Q: What does r2SCAN give for Y3SbS2 in Immm?
A: The DOS within ~0.2 eV of EF is 0.395 states/eV per atom.

Q: What does r2SCAN give for Sr2HfAlO6 in Fm-3m?
A: The ΔEf is -3.24 eV atom⁻¹.

Task: estimate the PBEsol result for Ba3Sr3As4P2 in P-62m.
Answer: average volume per atom 31.5 A^3/atom

Q: What does LAK give for Al2O3 in R3m?
A: The ΔEf is -3.24 eV atom⁻¹.
In the lab, Al2O3 (α, R-3c) shows a formation enthalpy of -1669.8 kJ/mol (298 K).

Q: What does r2SCAN give for Mg5S3Te2 in Imm2?
A: The ΔEf is -1.38 eV atom⁻¹.

Task: estimate the HSE06 result for Li2MgZnH6 in R3.
Answer: computed E_gap 3.52 eV

Task: estimate the PBEsol result for Pt2AuCu2 in C2/m.
Answer: average volume per atom 14.1 A^3/atom

Task: estimate the DD-r2SCANH+SOC result for K6O2S in P-31m.
Answer: computed lowest direct bandgap 3.394 eV